Computed values

Nb<sub>2</sub>AlLaO<sub>8</sub> (Cm, no. 8)
functional: DFT-PBE
formation energy: -2.85 eV per atom

double perovskite barium yttrium tantalate (Fm-3m, no. 225)
functional: DFT-r2SCAN
formation energy: -3.52 eV per atom

Al<sub>2</sub>NiTi<sub>3</sub>Hf<sub>3</sub> (Amm2, no. 38)
functional: DFT (LDA)
formation energy: -0.30 eV per atom

SnGePI (Pmn2<sub>1</sub>, no. 31)
functional: SevenNet-l3i5 (machine-learned potential)
remark: doubtful: it includes the strain energy of another functional's geometry
formation energy: -0.17 eV per atom

ZnMg<sub>2</sub> (I4/mmm, no. 139)
functional: PET-OMAD-S (machine-learned potential)
formation energy: -0.04 eV per atom

Li2CS2O (Cc)
functional: DFT-PBEsol
formation energy: -0.96 eV per atom

CrCs<sub>2</sub>S<sub>2</sub> (Ibam, no. 72)
functional: PET-OMat-S (machine-learned potential)
formation energy: -0.86 eV per atom

SrGa4 (I4/mmm)
functional: rev-vdW-DF2
remark: doubtful: it includes the strain energy of another functional's geometry
formation energy: -0.44 eV per atom